Computed values

Formula	Symmetry	System	Theory	Result
Hf15WO32	P1	(11-2) surface	r2SCAN meta-GGA	γ_surf 1.56 J/m^2
V₇Te₁₀	C2/m, no. 12	-	r2SCAN+rVV10 (on a learned potential's structures, which DFT didn't relax again where its forces were small, with any size correction from that potential's own relaxations)	interstitial H migration barrier along the lowest-energy path 0.46 eV
GeAs₂Te₄	R3̄m, no. 166	-	the RPA on parting layers (on PBEsol's orbitals, with r2SCAN+D4's spacing and relaxation)	RPA exfoliation energy 17.6 meV/Å^2
TaNb₃N₄ (202̄1)	P6̄m2, no. 187	-	r2SCAN meta-GGA	γ_surf 2.94 J/m^2